Computed values

| formula | space group | theory | mean electron effective mass [m_e] |
|---|---|---|---|
| AlGaS2Se | Cm | HSE06 | 0.27 |
| MgSn$_2$Zn$_3$O$_6$ | P4mm, No. 99 | LDA | 0.25 |